{"compound": "gaseous SnMe3(SiCl3)", "system": "name: trimethyl(trichlorosilyl)tin", "method": "PBE0-D3(BJ)//ωB97X-D3(BJ)", "remark": "not checked against measurements", "vertical ionization energy [eV]": 9.19, "adiabatic ionization energy [eV]": 8.42, "adiabatic electron affinity [eV]": 0.59, "anion vertical detachment energy [eV]": 1.96}
{"compound": "gaseous InBr", "system": "name: indium monobromide", "method": "CCSD(T)//ωB97X-D3(BJ)", "remark": "not checked against measurements", "vertical ionization energy [eV]": 9.26, "adiabatic ionization energy [eV]": 9.26, "vertical electron affinity [eV]": 0.41, "adiabatic electron affinity [eV]": 0.54, "anion vertical detachment energy [eV]": 0.60}
{"compound": "gaseous FeS2", "system": "name: iron disulfide", "method": "r2SCAN-D4//ωB97X-D3(BJ)", "remark": "not checked against measurements; a ground state's spin is unsure", "vertical ionization energy [eV]": 9.20, "adiabatic ionization energy (the cation is rearranged) [eV]": 7.34, "vertical electron affinity [eV]": 3.30, "adiabatic electron affinity [eV]": 3.70}
{"compound": "gaseous MoCp2Br", "system": "name: bromobis(cyclopentadienyl)molybdenum", "method": "r2SCAN-D4//ωB97X-D3(BJ)", "remark": "not checked against measurements", "vertical ionization energy [eV]": 6.23, "vertical electron affinity [eV]": 0.74, "adiabatic electron affinity [eV]": 1.12, "anion vertical detachment energy [eV]": 1.36}
{"compound": "gaseous W(CO)5(CNMe)", "system": "name: pentacarbonyl(methyl isocyanide)tungsten", "method": "B2GP-PLYP-D3(BJ)//ωB97X-D3(BJ)", "remark": "not checked against measurements", "vertical ionization energy [eV]": 7.74, "adiabatic ionization energy [eV]": 7.68}
{"compound": "gaseous AgCl(NH3)", "system": "name: amminechlorosilver", "method": "B2GP-PLYP-D3(BJ)//ωB97X-D3(BJ)", "remark": "not checked against measurements", "vertical ionization energy [eV]": 9.17, "adiabatic ionization energy [eV]": 9.14, "vertical electron affinity [eV]": 0.41, "adiabatic electron affinity (the anion is in loosely held pieces) [eV]": 0.47, "anion vertical detachment energy (the anion is in loosely held pieces) [eV]": 1.84}
{"compound": "gaseous GaMe2(NMe2)", "system": "name: (dimethylamido)dimethylgallium", "method": "ωB97M-V//ωB97X-D3(BJ)", "vertical ionization energy [eV]": 7.89}
{"compound": "gaseous InClI", "system": "name: chloroiodoindium", "method": "r2SCAN-D4//ωB97X-D3(BJ)", "remark": "not checked against measurements", "vertical ionization energy [eV]": 8.59, "adiabatic ionization energy [eV]": 7.83, "adiabatic electron affinity [eV]": 3.18}